Calculated properties

DFT-PBEsol gives VNiSb in Pnma (fixed VNiAs cell) a mean nearest-neighbour (NN) spacing of 2.364 angstrom and an average distance from the Sb site to its 9 nearest neighbors of 2.444 angstrom.
DFT-HSE06 predicts that FeSbO4 in I41md (+2.4% (001) biaxial strain, out-of-plane dimension fixed) has a mean nearest-neighbour (NN) spacing of 1.981 angstrom, a minimum distance from Fe to its nearest neighbors of 1.992 angstrom and a longest Fe bond length in the first coordination shell of 2.094 angstrom.
r²SCAN+D3(BJ) gives TiTaS2Te2 in P3m1 (on the lattice of ZrTaS2Te2) a mean nearest-neighbour (NN) spacing of 2.579 angstrom and an average distance from the Ti site to its 3 nearest neighbors of 2.427 angstrom.
DFT-r2SCAN predicts that Ti2CuAl2 in R3m (+2% uniaxial strain along [0001], other dimensions held) has a mean nearest-neighbour (NN) spacing of 2.733 angstrom, a minimum distance from Al to its nearest neighbors of 2.607 angstrom and a longest Al bond length in the first coordination shell of 2.888 angstrom.
DFT-r2SCAN gives Ca4PtAg in C2/c (+2.4% biaxial strain in the (001) plane, other dimensions held) a mean nearest-neighbour (NN) spacing of 3.018 angstrom, a minimum distance from Pt to its nearest neighbors of 2.955 angstrom and a longest Pt bond length in the first coordination shell of 3.377 angstrom.
DFT-r2SCAN gives Sc5Co4Pd in P4/mmm (-3% biaxial strain in the (001) plane, other dimensions held) a mean nearest-neighbour (NN) spacing of 2.649 angstrom, a minimum distance from Pd to its nearest neighbors of 2.818 angstrom and a longest Pd bond length in the first coordination shell of 3.404 angstrom.
DFT-r2SCAN predicts that TaV2MoO6 in R3 (+1.6% biaxial strain in the (0001) plane, other dimensions held) has a mean nearest-neighbour (NN) spacing of 2.038 angstrom, a minimum distance from Ta to its nearest neighbors of 2.051 angstrom and a longest Ta bond length in the first coordination shell of 2.121 angstrom.
DFT-r2SCAN predicts that TaCo in Pmma (fixed TaIr cell) has a mean nearest-neighbour (NN) spacing of 2.634 angstrom and an average distance from the Co site to its 12 nearest neighbors of 2.810 angstrom.
DFT-r2SCAN gives Sc8Ru6CoRh in Cmmm (+4.5% uniaxial strain along [010], other dimensions held) a mean nearest-neighbour (NN) spacing of 2.796 angstrom, a minimum distance from Ru to its nearest neighbors of 2.790 angstrom and a longest Ru bond length in the first coordination shell of 2.813 angstrom.
DFT-r2SCAN predicts that NbCu2 in Cmcm (fixed VCu2 cell) has a mean nearest-neighbour (NN) spacing of 2.481 angstrom and an average distance from the Nb site to its 12 nearest neighbors of 2.598 angstrom.
DFT-PBEsol predicts that Au2GaSe3 in Cc has a mean nearest-neighbour (NN) spacing of 2.465 angstrom, an a of 7.057 angstrom, a b of 12.41 angstrom, a length of lattice vector c of 7.044 angstrom, a β angle of the conventional unit cell of 108.8 ° and an average distance from the Se site to its 4 nearest neighbors of 2.515 angstrom.
DFT-HSE06 gives Sr2CaMgCl8 in Cmmm (+2% (100) biaxial strain, out-of-plane dimension fixed) a mean nearest-neighbour (NN) spacing of 2.667 angstrom, a minimum distance from Cl to its nearest neighbors of 2.545 angstrom and a longest Cl bond length in the first coordination shell of 2.987 angstrom.
DFT-HSE06 predicts that In4AsPSb2 in I-4 (strained +0.75% in shear between [001] and [110]) has a mean nearest-neighbour (NN) spacing of 2.648 angstrom, a minimum distance from P to its nearest neighbors of 2.578 angstrom and a longest P bond length in the first coordination shell of 2.585 angstrom.
DFT-r2SCAN gives Rh3Ag2 in R-3m (on the lattice of Rh3Pd2) a mean nearest-neighbour (NN) spacing of 2.660 angstrom and an average distance from the Ag site to its 12 nearest neighbors of 2.758 angstrom.
DFT-PBEsol gives NaNCO in R3m (+2.4% (0001) biaxial strain, out-of-plane dimension fixed) a mean nearest-neighbour (NN) spacing of 1.520 angstrom, a minimum distance from Na to its nearest neighbors of 2.464 angstrom and a longest Na bond length in the first coordination shell of 2.539 angstrom.
DFT-PBEsol gives RuCo2GeSi2 in Amm2 (ε = +2% along [001], all other strain components zero) a mean nearest-neighbour (NN) spacing of 2.462 angstrom, a minimum distance from Si to its nearest neighbors of 2.435 angstrom and a longest Si bond length in the first coordination shell of 2.906 angstrom.